Calculated properties

crystal & symmetry & case & theory & remark & result \\
\hline
Mg₈Ga₂SnPb & I4/mmm, no. 139 & - & DFT-r2SCAN & - & volumetric mass density 3.779 g/cm^3; mean nearest-neighbor separation 2.827 Å; length of lattice vector a 6.580 Å; length of lattice vector c 13.39 Å; Sn–neighbour distance averaged over the 8 closest atoms 2.918 Å; Pb–neighbour distance averaged over the 8 closest atoms 2.937 Å \\
AcHO₂ & P2₁/m, no. 11 & (100) slab, 13.0 Å slab & DFT (LDA) & - & EA 1.88 eV \\
TaW₃Mo₄ & Pmmm, no. 47 & substitutional rhenium on the tungsten site (Re_W) (site 2 of 2), 1-in-12 replacement & DFT-r2SCAN & - & density of states within about 0.4 eV of the Fermi energy 0.449 states/eV per atom \\
MgPt₂Al & P4/mmm, no. 123 & neutral aluminum vacancy defect (Vac_Al), 32-site supercell & DFT-r2SCAN & - & mean radial shift ⟨Δr⟩ of the defect's first neighbours (negative if inward) -0.033 Å; maximum change in position of a host atom 0.092 Å \\
Y₄Co₄Ga & C2/m, no. 12 & - & DFT-HSE06 & - & density of states within about 0.2 eV of the Fermi energy 0.491 states/eV per atom \\
Cd₆SSe₅ & P31m, no. 157 & - & DFT-r2SCAN & - & computed band gap 1.17 eV \\
ordered In₀.₄Al₀.₆P₀.₈Sb₀.₂ & Cm, no. 8 & neutral interstitial phosphorus (Pᵢ), 30-site supercell & DFT-r2SCAN & - & total magnetization of the cell 1 μ_B; largest local magnetic moment (spin contribution) 0.238 μ_B \\
MnFeGe & Pnma, no. 62 & (100) slab, 12.8 Å slab & HISS & - & computed band gap 0.00 eV \\
ordered Cd₀.₈Hg₀.₂Se & I-4m2, no. 119 & (100) slab, 4.3 Å slab & DFT (LDA) & - & EA 3.94 eV \\
Hf₆Zn₅CoN₂ & Ima2, no. 46 & mid pair & DFT-r2SCAN & doubtful: the average over energy may be far from the value at the Fermi level itself, and can even change the other way & density of states within about 0.4 eV of the Fermi energy 0.528 states/eV per atom \\
ordered PbSn₄Se₂.₅Te₂.₅ & P1, no. 1 & neutral selenium-on-tellurium antisite defect (Se_Te) (site 1 of 5), 40-site supercell & CAM-B3LYP & doubtful: the k-points may have missed a band edge, or a crossing of bands & computed widest DOS gap near the Fermi level EF 3.293 eV; computed E_LUMO − E_HOMO 3.293 eV \\
Pb4Sn4S4Te3Se & Cm & - & N12 & doubtful: the cell and its end members may not have kept one structure & enthalpy of mixing ΔH_mix from the R-3m end members PbSnSSe and PbSnSTe -1.729 meV/atom \\
LiLuPtGe & F-43m, no. 216 & - & ωB97X & - & computed band gap 4.64 eV \\
CoNi₃Cu₂ & P3m1, no. 156 & - & r2SCAN+rVV10 & doubtful: it includes the strain energy of another functional's geometry & E_f 0.02 eV per atom \\
ordered Mg₀.₂Hg₀.₈Se₀.₂Te₀.₈ & Imm2, no. 44 & (100) slab, 9.1 Å slab & MGGAC & - & computed smallest direct gap 1.635 eV \\
BaPt₂Al₂ & P4/nmm, no. 129 & - & DFT-HSE06 & - & density of states within about 0.2 eV of the Fermi energy 0.476 states/eV per atom \\
Ca4Ag2ZnGa & R-3m & (11-20) surface, 12.8 Å film & HSEsol & - & computed band gap 0.00 eV \\
Ti₂WIn & P4/mmm, no. 123 & neutral titanium-on-indium antisite defect (Ti_In), 32-atom cell, μi = μi(pure element) & DFT-HSE06 & doubtful: it includes the strain energy of another functional's geometry & formation energy E_f 1.21 eV \\
orthorhombic SrSnO₃ & Pnma, no. 62 & substitutional chromium on the tin site (Cr_Sn), 1-in-8 replacement & DFT-r2SCAN & - & total magnetization of the cell 2 μ_B; largest local magnetic moment (spin contribution) 1.803 μ_B \\
BaAg₂Al₂ & P4/nmm, no. 129 & - & HSEsol & - & computed band gap 0.00 eV \\
ScPd2Sn & - & (10-10) film, about 12 Å thick (on the ordered crystal's own axes), with Pt for the outermost Pd & DFT-r2SCAN & - & density of states within about 0.2 eV of the Fermi energy 0.621 states/eV per atom \\
Rb₂NiH₄ & - & film, in (100) orientation,, with a thickness of about 9 Å, orientation given in the ordered crystal's own axes & LDA+U & - & EA 2.32 eV \\
Ba₂CuGe₂O₇ & P-42₁m, no. 113 & substitutional phosphorus on the oxygen site (P_O) (next to 2 Ge), 1-in-28 replacement & optB86b-vdW & - & total magnetization of the cell 4.988 μ_B; largest local magnetic moment (spin contribution) 0.598 μ_B \\
wolframite-type InVO₄ & - & substitutional tungsten on the vanadium site (W_V), 1-in-4 replacement & DFT-HSE06 & doubtful: it includes the strain energy of another functional's geometry & substitution energy E_sub 0.39 eV \\